Simulation summary

phonons alone in r2SCAN, at 300 K run on Sc2B2Se (R-3m, rhombohedral), spin-orbit: if heavy finished: phonon-limited resistivity at 300 K in r2SCAN, with any correction for spin-orbit coupling = 26.03 μΩ cm, mean free path of electrons at 300 K in r2SCAN, with any correction for spin-orbit coupling = 8.7 nm
phonons alone in r2SCAN, at 300 K run on V2Al2C (R-3m, rhombohedral), spin-orbit: if heavy finished: phonon-limited resistivity at 300 K in r2SCAN, with any correction for spin-orbit coupling = 23.85 μΩ cm, mean free path of electrons at 300 K in r2SCAN, with any correction for spin-orbit coupling = 8.2 nm
phonons alone in r2SCAN, at 300 K run on Mg2AlB4O (R-3m, rhombohedral), spin-orbit: if heavy finished: phonon-limited resistivity at 300 K in r2SCAN, with any correction for spin-orbit coupling = 5.17 μΩ cm, mean free path of electrons at 300 K in r2SCAN, with any correction for spin-orbit coupling = 75.5 nm
phonons alone in r2SCAN, at 300 K run on Nb9PS8 (P-6m2, hexagonal), spin-orbit: if heavy finished: phonon-limited resistivity at 300 K in r2SCAN, with any correction for spin-orbit coupling = 21.86 μΩ cm, mean free path of electrons at 300 K in r2SCAN, with any correction for spin-orbit coupling = 4.8 nm
the Boltzmann equation for a metal (on r2SCAN's electron-phonon coupling, with PBEsol's spin-orbit correction) run on LaInBi2 (P21/m), spin-orbit: if heavy finished: phonon-limited resistivity at 300 K in r2SCAN, with any correction for spin-orbit coupling = 49.09 μΩ cm, phonon-limited resistivity at 300 K along the best direction in r2SCAN, with any correction for spin-orbit coupling = 33.91 μΩ cm, ratio of the highest to the lowest resistivity by direction in r2SCAN, with any correction for spin-orbit coupling = 10.85, mean free path of electrons at 300 K in r2SCAN, with any correction for spin-orbit coupling = 7.0 nm, Drude lifetime of the electrons at 300 K in r2SCAN, with any correction for spin-orbit coupling = 9.5 fs, resistivity at 300 K of a square wire 8 nm wide in r2SCAN, with any correction for spin-orbit coupling = 62.7 μΩ cm
phonons alone in r2SCAN, at 300 K run on Sc2CuN (P4/mmm), spin-orbit: if heavy finished: phonon-limited resistivity at 300 K in r2SCAN, with any correction for spin-orbit coupling = 26.34 μΩ cm, mean free path of electrons at 300 K in r2SCAN, with any correction for spin-orbit coupling = 9.2 nm
the Boltzmann equation for a metal (on r2SCAN's electron-phonon coupling, with PBEsol's spin-orbit correction) run on Na4AgAu (P4/mcc), spin-orbit: if heavy finished: phonon-limited resistivity at 300 K in r2SCAN, with any correction for spin-orbit coupling = 5.79 μΩ cm, phonon-limited resistivity at 300 K along the best direction in r2SCAN, with any correction for spin-orbit coupling = 2.75 μΩ cm, ratio of the highest to the lowest resistivity by direction in r2SCAN, with any correction for spin-orbit coupling = 4.70, mean free path of electrons at 300 K in r2SCAN, with any correction for spin-orbit coupling = 26.5 nm, Drude lifetime of the electrons at 300 K = 26.6 fs
the Boltzmann equation for a metal (on r2SCAN's electron-phonon coupling, with PBEsol's spin-orbit correction) run on AlB2-type HfB2 (P6/mmm), spin-orbit: if heavy finished: phonon-limited resistivity at 300 K in r2SCAN, with any correction for spin-orbit coupling = 5.58 μΩ cm, phonon-limited resistivity at 300 K along the best direction in r2SCAN, with any correction for spin-orbit coupling = 5.28 μΩ cm, ratio of the highest to the lowest resistivity by direction in r2SCAN, with any correction for spin-orbit coupling = 1.19, mean free path of electrons at 300 K in r2SCAN, with any correction for spin-orbit coupling = 43.8 nm, Drude lifetime of the electrons at 300 K = 41.0 fs, resistivity at 300 K of a square wire 8 nm wide in r2SCAN, with any correction for spin-orbit coupling = 28.9 μΩ cm
the Boltzmann equation for a metal (on r2SCAN's electron-phonon coupling, with PBEsol's spin-orbit correction) run on Ta5NbRe4 (P4/mmm), spin-orbit: if heavy finished: phonon-limited resistivity at 300 K in r2SCAN, with any correction for spin-orbit coupling = 4.62 μΩ cm, phonon-limited resistivity at 300 K along the best direction = 3.92 μΩ cm, ratio of the highest to the lowest resistivity by direction = 1.83, mean free path of electrons at 300 K in r2SCAN, with any correction for spin-orbit coupling = 38.6 nm, Drude lifetime of the electrons at 300 K in r2SCAN, with any correction for spin-orbit coupling = 45.2 fs, resistivity at 300 K of a square wire 8 nm wide in r2SCAN, with any correction for spin-orbit coupling = 23.8 μΩ cm
phonons alone in r2SCAN, at 300 K run on Ca2YCu2Si2S (R-3m), spin-orbit: if heavy finished: phonon-limited resistivity at 300 K in r2SCAN, with any correction for spin-orbit coupling = 20.20 μΩ cm, mean free path of electrons at 300 K in r2SCAN, with any correction for spin-orbit coupling = 18.9 nm
phonons alone in r2SCAN, at 300 K run on ordered FeGe0.25Si0.75 (Im-3m, cubic), spin-orbit: if heavy finished: phonon-limited resistivity at 300 K in r2SCAN, with any correction for spin-orbit coupling = 7.30 μΩ cm, mean free path of electrons at 300 K in r2SCAN, with any correction for spin-orbit coupling = 70.8 nm
the Boltzmann equation for a metal (on r2SCAN's electron-phonon coupling, with PBEsol's spin-orbit correction) run on TaMo3 (P4/mmm, tetragonal), spin-orbit: if heavy finished: phonon-limited resistivity at 300 K in r2SCAN, with any correction for spin-orbit coupling = 4.97 μΩ cm, phonon-limited resistivity at 300 K along the best direction in r2SCAN, with any correction for spin-orbit coupling = 4.87 μΩ cm, ratio of the highest to the lowest resistivity by direction in r2SCAN, with any correction for spin-orbit coupling = 1.03, mean free path of electrons at 300 K in r2SCAN, with any correction for spin-orbit coupling = 18.3 nm, Drude lifetime of the electrons at 300 K in r2SCAN, with any correction for spin-orbit coupling = 18.8 fs, resistivity at 300 K of a square wire 8 nm wide in r2SCAN, with any correction for spin-orbit coupling = 15.8 μΩ cm
the Boltzmann equation for a metal (on r2SCAN's electron-phonon coupling, with PBEsol's spin-orbit correction) run on YSnGe (Cmcm), spin-orbit: if heavy finished: phonon-limited resistivity at 300 K in r2SCAN, with any correction for spin-orbit coupling = 19.53 μΩ cm, phonon-limited resistivity at 300 K along the best direction = 12.31 μΩ cm, ratio of the highest to the lowest resistivity by direction = 4.52, mean free path of electrons at 300 K in r2SCAN, with any correction for spin-orbit coupling = 8.2 nm, Drude lifetime of the electrons at 300 K in r2SCAN, with any correction for spin-orbit coupling = 9.3 fs, resistivity at 300 K of a square wire 8 nm wide in r2SCAN, with any correction for spin-orbit coupling = 22.9 μΩ cm
phonons alone in r2SCAN, at 300 K run on Sc4MgB4ON2 (P-3m1), spin-orbit: if heavy finished: phonon-limited resistivity at 300 K in r2SCAN, with any correction for spin-orbit coupling = 25.45 μΩ cm, mean free path of electrons at 300 K in r2SCAN, with any correction for spin-orbit coupling = 9.6 nm
phonons alone in r2SCAN, at 300 K run on NiPdP4 (P2/m, monoclinic), spin-orbit: if heavy finished: phonon-limited resistivity at 300 K in r2SCAN, with any correction for spin-orbit coupling = 18.55 μΩ cm, mean free path of electrons at 300 K in r2SCAN, with any correction for spin-orbit coupling = 23.8 nm
phonons alone in r2SCAN, at 300 K run on Li5Al4 (P-3m1, trigonal), spin-orbit: if heavy finished: phonon-limited resistivity at 300 K in r2SCAN, with any correction for spin-orbit coupling = 9.98 μΩ cm, mean free path of electrons at 300 K in r2SCAN, with any correction for spin-orbit coupling = 23.7 nm
the Boltzmann equation for a metal (on r2SCAN's electron-phonon coupling, with PBEsol's spin-orbit correction) run on Zr4B4BiS (P-6m2), spin-orbit: if heavy finished: phonon-limited resistivity at 300 K in r2SCAN, with any correction for spin-orbit coupling = 20.23 μΩ cm, phonon-limited resistivity at 300 K along the best direction in r2SCAN, with any correction for spin-orbit coupling = 14.70 μΩ cm, ratio of the highest to the lowest resistivity by direction in r2SCAN, with any correction for spin-orbit coupling = 5.57, mean free path of electrons at 300 K in r2SCAN, with any correction for spin-orbit coupling = 10.2 nm, Drude lifetime of the electrons at 300 K in r2SCAN, with any correction for spin-orbit coupling = 13.4 fs, resistivity at 300 K of a square wire 8 nm wide in r2SCAN, with any correction for spin-orbit coupling = 26.4 μΩ cm
the Boltzmann equation for a metal (on r2SCAN's electron-phonon coupling, with PBEsol's spin-orbit correction) run on ordered Hf0.5Ti0.5B (Pmc21, orthorhombic), spin-orbit: if heavy finished: phonon-limited resistivity at 300 K in r2SCAN, with any correction for spin-orbit coupling = 20.15 μΩ cm, phonon-limited resistivity at 300 K along the best direction in r2SCAN, with any correction for spin-orbit coupling = 12.40 μΩ cm, ratio of the highest to the lowest resistivity by direction in r2SCAN, with any correction for spin-orbit coupling = 2.51, mean free path of electrons at 300 K in r2SCAN, with any correction for spin-orbit coupling = 6.0 nm, Drude lifetime of the electrons at 300 K in r2SCAN, with any correction for spin-orbit coupling = 12.4 fs, resistivity at 300 K of a square wire 8 nm wide in r2SCAN, with any correction for spin-orbit coupling = 17.7 μΩ cm
the Boltzmann equation for a metal (on r2SCAN's electron-phonon coupling, with PBEsol's spin-orbit correction) run on HfTi3Ir4GeSb3 (R3m, rhombohedral), spin-orbit: if heavy finished: phonon-limited resistivity at 300 K in r2SCAN, with any correction for spin-orbit coupling = 171.61 μΩ cm, phonon-limited resistivity at 300 K along the best direction in r2SCAN, with any correction for spin-orbit coupling = 137.60 μΩ cm, ratio of the highest to the lowest resistivity by direction in r2SCAN, with any correction for spin-orbit coupling = 2.47, mean free path of electrons at 300 K in r2SCAN, with any correction for spin-orbit coupling = 2.7 nm, Drude lifetime of the electrons at 300 K in r2SCAN, with any correction for spin-orbit coupling = 11.8 fs, resistivity at 300 K of a square wire 8 nm wide in r2SCAN, with any correction for spin-orbit coupling = 172.0 μΩ cm
phonons alone in r2SCAN, at 300 K run on NaSr2Ge2 (P4/mbm, tetragonal), spin-orbit: if heavy finished: phonon-limited resistivity at 300 K in r2SCAN, with any correction for spin-orbit coupling = 36.39 μΩ cm, mean free path of electrons at 300 K in r2SCAN, with any correction for spin-orbit coupling = 9.5 nm
phonons alone in r2SCAN, at 300 K run on Pd5CuCd3 (I4mm, tetragonal), spin-orbit: if heavy finished: phonon-limited resistivity at 300 K in r2SCAN, with any correction for spin-orbit coupling = 3.53 μΩ cm, mean free path of electrons at 300 K in r2SCAN, with any correction for spin-orbit coupling = 37.3 nm
phonons alone in r2SCAN, at 300 K run on Rh3Zn2Al (Cmmm, orthorhombic), spin-orbit: if heavy finished: phonon-limited resistivity at 300 K in r2SCAN, with any correction for spin-orbit coupling = 4.06 μΩ cm, mean free path of electrons at 300 K in r2SCAN, with any correction for spin-orbit coupling = 26.1 nm
phonons alone in r2SCAN, at 300 K run on Na4Pd2O (I4/mmm, tetragonal), spin-orbit: if heavy finished: phonon-limited resistivity at 300 K in r2SCAN, with any correction for spin-orbit coupling = 8.23 μΩ cm, mean free path of electrons at 300 K in r2SCAN, with any correction for spin-orbit coupling = 27.7 nm
phonons alone in r2SCAN, at 300 K run on Y3C12P2 (P-3m1), spin-orbit: if heavy finished: phonon-limited resistivity at 300 K in r2SCAN, with any correction for spin-orbit coupling = 14.89 μΩ cm, mean free path of electrons at 300 K in r2SCAN, with any correction for spin-orbit coupling = 16.1 nm
the Boltzmann equation for a metal (on r2SCAN's electron-phonon coupling, with PBEsol's spin-orbit correction) run on PtTe2 (R-3m), spin-orbit: if heavy finished: phonon-limited resistivity at 300 K in r2SCAN, with any correction for spin-orbit coupling = 107.84 μΩ cm, phonon-limited resistivity at 300 K along the best direction in r2SCAN, with any correction for spin-orbit coupling = 99.04 μΩ cm, ratio of the highest to the lowest resistivity by direction in r2SCAN, with any correction for spin-orbit coupling = 1.32, mean free path of electrons at 300 K in r2SCAN, with any correction for spin-orbit coupling = 6.3 nm, Drude lifetime of the electrons at 300 K in r2SCAN, with any correction for spin-orbit coupling = 15.3 fs, resistivity at 300 K of a square wire 8 nm wide in r2SCAN, with any correction for spin-orbit coupling = 158.7 μΩ cm
the Boltzmann equation for a metal (on r2SCAN's electron-phonon coupling, with PBEsol's spin-orbit correction) run on Nb3Re2N4 (P63/mmc), spin-orbit: if heavy finished: phonon-limited resistivity at 300 K in r2SCAN, with any correction for spin-orbit coupling = 34.54 μΩ cm, phonon-limited resistivity at 300 K along the best direction in r2SCAN, with any correction for spin-orbit coupling = 29.62 μΩ cm, ratio of the highest to the lowest resistivity by direction in r2SCAN, with any correction for spin-orbit coupling = 1.74, mean free path of electrons at 300 K in r2SCAN, with any correction for spin-orbit coupling = 9.9 nm, Drude lifetime of the electrons at 300 K = 16.8 fs, resistivity at 300 K of a square wire 8 nm wide in r2SCAN, with any correction for spin-orbit coupling = 47.7 μΩ cm
the Boltzmann equation for a metal (on r2SCAN's electron-phonon coupling, with PBEsol's spin-orbit correction) run on Mg8GeSb (P4mm, tetragonal), spin-orbit: if heavy finished: phonon-limited resistivity at 300 K in r2SCAN, with any correction for spin-orbit coupling = 12.41 μΩ cm, phonon-limited resistivity at 300 K along the best direction = 9.29 μΩ cm, ratio of the highest to the lowest resistivity by direction = 4.07, mean free path of electrons at 300 K in r2SCAN, with any correction for spin-orbit coupling = 18.5 nm, Drude lifetime of the electrons at 300 K in r2SCAN, with any correction for spin-orbit coupling = 20.2 fs, resistivity at 300 K of a square wire 8 nm wide in r2SCAN, with any correction for spin-orbit coupling = 24.1 μΩ cm
the Boltzmann equation for a metal (on r2SCAN's electron-phonon coupling, with PBEsol's spin-orbit correction) run on MgIr8Al7 (Pm-3m, cubic), spin-orbit: if heavy finished: phonon-limited resistivity at 300 K in r2SCAN, with any correction for spin-orbit coupling = 1.97 μΩ cm, phonon-limited resistivity at 300 K along the best direction in r2SCAN, with any correction for spin-orbit coupling = 1.97 μΩ cm, ratio of the highest to the lowest resistivity by direction in r2SCAN, with any correction for spin-orbit coupling = 1.00, mean free path of electrons at 300 K in r2SCAN, with any correction for spin-orbit coupling = 153.1 nm, Drude lifetime of the electrons at 300 K = 126.2 fs, resistivity at 300 K of a square wire 8 nm wide in r2SCAN, with any correction for spin-orbit coupling = 34.6 μΩ cm
the Boltzmann equation for a metal (on r2SCAN's electron-phonon coupling, with PBEsol's spin-orbit correction) run on ordered PtTe0.25Se0.75 (R3m, rhombohedral), spin-orbit: if heavy finished: phonon-limited resistivity at 300 K in r2SCAN, with any correction for spin-orbit coupling = 22.65 μΩ cm, phonon-limited resistivity at 300 K along the best direction = 17.33 μΩ cm, ratio of the highest to the lowest resistivity by direction = 3.39, mean free path of electrons at 300 K in r2SCAN, with any correction for spin-orbit coupling = 6.0 nm, Drude lifetime of the electrons at 300 K in r2SCAN, with any correction for spin-orbit coupling = 9.3 fs, resistivity at 300 K of a square wire 8 nm wide in r2SCAN, with any correction for spin-orbit coupling = 28.3 μΩ cm
phonons alone in r2SCAN, at 300 K run on YSiH (Cmcm, orthorhombic), spin-orbit: if heavy finished: phonon-limited resistivity at 300 K in r2SCAN, with any correction for spin-orbit coupling = 18.02 μΩ cm, mean free path of electrons at 300 K in r2SCAN, with any correction for spin-orbit coupling = 18.3 nm
phonons alone in r2SCAN, at 300 K run on Ni3ZnGe2 (P6/mmm), spin-orbit: if heavy finished: phonon-limited resistivity at 300 K in r2SCAN, with any correction for spin-orbit coupling = 13.80 μΩ cm, mean free path of electrons at 300 K in r2SCAN, with any correction for spin-orbit coupling = 8.8 nm
the Boltzmann equation for a metal (on r2SCAN's electron-phonon coupling, with PBEsol's spin-orbit correction) run on Ta3Ru (P4/mmm, tetragonal), spin-orbit: if heavy finished: phonon-limited resistivity at 300 K in r2SCAN, with any correction for spin-orbit coupling = 9.07 μΩ cm, phonon-limited resistivity at 300 K along the best direction in r2SCAN, with any correction for spin-orbit coupling = 7.82 μΩ cm, ratio of the highest to the lowest resistivity by direction in r2SCAN, with any correction for spin-orbit coupling = 1.71, mean free path of electrons at 300 K in r2SCAN, with any correction for spin-orbit coupling = 16.1 nm, Drude lifetime of the electrons at 300 K in r2SCAN, with any correction for spin-orbit coupling = 20.1 fs, resistivity at 300 K of a square wire 8 nm wide in r2SCAN, with any correction for spin-orbit coupling = 26.2 μΩ cm